Computed values

hexagonal YNiIn (P-62m), (10-10) surface, d_slab = 19.1 Å / DFT-PBEsol / E_vac − E_F 3.33 eV
rhombohedral In5NP3As (R3m), (11-20) surface, d_slab = 8.1 Å / rSCAN / valence band maximum below the vacuum level 5.48 eV
orthorhombic copper metasilicate (Pmma) / rVV10 (remark: not the ground state) / largest local spin magnetic moment μ_spin 0.665 μB
tetragonal SrPtCuAs2 (P4/nmm), (100) surface, d_slab = 6.5 Å / DFT (r2SCAN) / γ_surf 0.87 J/m2